Calculations on Y5ScRh6 intermetallic [Cmmm] with DFT-r2SCAN yield a shortest Sc–Rh distance of 2.87 Å and a shortest Y–Rh distance of 2.87 Å. With r2SCAN+U, we obtain for TlRa2Cu2CmO7 [Pmm2] a shortest Cu–O distance of 1.96 Å, a shortest Tl–O distance of 2.11 Å, a Cm–O nearest-neighbor distance of 2.46 Å and a shortest Ra–O distance of 2.71 Å. With r2SCAN+rVV10, we obtain for magnesium cadmium chloride (MgCdCl4) [C2/m] a shortest Mg–Cl distance of 2.51 Å and a shortest Cd–Cl distance of 2.62 Å. With DFT-r2SCAN, we obtain for V3Co4Ga intermetallic [P4/mmm] a shortest V–Co distance of 2.48 Å and a shortest Co–Ga distance of 2.50 Å. With DFT-r2SCAN, we obtain for Ir3Te4Se2 [C2/m] a shortest Ir–Se distance of 2.56 Å and a shortest Ir–Te distance of 2.60 Å. With r2SCAN+rVV10, we obtain for C12H12CuN2O6 [Cc] a shortest H–O distance of 0.96 Å, a shortest H–C distance of 1.08 Å, a shortest C–O distance of 1.24 Å, a shortest N–C distance of 1.34 Å, a smallest carbon–carbon separation d_min of 1.38 Å and a shortest Cu–O distance of 1.96 Å. Calculations on C10H10LiNO3 [C2] with r2SCAN+rVV10 yield a shortest N–H distance of 1.03 Å, a shortest C–H distance of 1.08 Å, a shortest C–O distance of 1.25 Å, a smallest carbon–carbon separation d_min of 1.37 Å and a shortest Li–O distance of 1.91 Å. With DFT-r2SCAN, we obtain for Pd6PtGa2 intermetallic [Fmmm] a shortest Pd–Ga distance of 2.59 Å and a shortest Pd–Pt distance of 2.70 Å. Calculations on C9H9N3O6RbS2V [P-1] with r2SCAN+rVV10 yield a shortest O–H distance of 0.97 Å, a shortest C–H distance of 1.08 Å, a shortest O–N distance of 1.23 Å, a shortest C–N distance of 1.30 Å, a shortest C–O distance of 1.30 Å and a smallest carbon–carbon separation d_min of 1.37 Å. With DFT-r2SCAN, we obtain for Cr2Mn4Al3C3 [C2/c] a shortest Cr–C distance of 1.98 Å, a shortest Mn–C distance of 2.00 Å and a shortest Mn–Al distance of 2.69 Å. With r2SCAN+rVV10, we obtain for Pb3AtBr5 [C2/m] a shortest Pb–Br distance of 3.00 Å and a shortest Pb–At distance of 3.18 Å. Calculations on Y3Zn3Al8 intermetallic [Immm] with DFT-r2SCAN yield a shortest Zn–Al distance of 2.55 Å, a smallest aluminum–aluminum separation d_min of 2.59 Å, a shortest Y–Zn distance of 3.09 Å and a shortest Y–Al distance of 3.13 Å. Calculations on C9H9CuNO2S [P-1] with r2SCAN+rVV10 yield a shortest H–C distance of 1.08 Å, a shortest N–C distance of 1.29 Å, a smallest carbon–carbon separation d_min of 1.38 Å, a shortest C–O distance of 1.39 Å, a shortest N–O distance of 1.41 Å and a shortest C–S distance of 1.73 Å. Calculations on Y4SnSbSe2 [P2/m] with r2SCAN+rVV10 yield a shortest Y–Se distance of 2.96 Å, a shortest Y–Sn distance of 3.00 Å and a shortest Y–Sb distance of 3.02 Å. Calculations on RbSeS2 [P1] with r2SCAN+rVV10 yield a smallest sulfur–sulfur separation d_min of 2.03 Å, a shortest Se–S distance of 2.26 Å and a shortest Rb–S distance of 3.27 Å. Calculations on YZr2Zn6 intermetallic [P6/mmm] with DFT-r2SCAN yield a smallest zinc–zinc separation d_min of 2.43 Å, a shortest Zr–Zn distance of 2.98 Å and a shortest Y–Zn distance of 3.02 Å. Calculations on Zn5Ga2 [Ibam] with DFT-r2SCAN yield a smallest zinc–zinc separation d_min of 2.52 Å and a shortest Zn–Ga distance of 2.74 Å. With r2SCAN+rVV10, we obtain for rubidium sodium zinc chloride (Rb2NaZnCl5) [Cmc21] a shortest Zn–Cl distance of 2.23 Å, a shortest Na–Cl distance of 2.68 Å and a shortest Rb–Cl distance of 3.16 Å. Calculations on titanium platinum carbide (Ti2PtC) [R-3m] with DFT-r2SCAN yield a shortest Ti–C distance of 2.10 Å and a shortest Ti–Pt distance of 2.77 Å. With r2SCAN+rVV10, we obtain for gold titanium telluride (Au2TiTe3) [C2/m] a shortest Au–Te distance of 2.64 Å and a shortest Ti–Te distance of 2.78 Å. With DFT-r2SCAN, we obtain for lanthanum nickel phosphide (LaNi4P3) [P4/mmm] a shortest Ni–P distance of 2.22 Å and a shortest La–P distance of 3.14 Å. Calculations on Cd5(BO3)3Cl [Cm] with DFT-r2SCAN yield a shortest B–O distance of 1.38 Å, a shortest Cd–O distance of 2.17 Å and a shortest Cd–Cl distance of 2.57 Å. Calculations on lithium thallium iron chloride (LiTlFe2Cl8) [C2/m] with r2SCAN+U+rVV10 yield a shortest Fe–Cl distance of 2.19 Å, a shortest Li–Cl distance of 2.48 Å and a shortest Tl–Cl distance of 3.19 Å. With r2SCAN+rVV10, we obtain for C14H8S4 [P2/c] a shortest C–H distance of 1.08 Å, a smallest carbon–carbon separation d_min of 1.35 Å and a shortest C–S distance of 1.75 Å.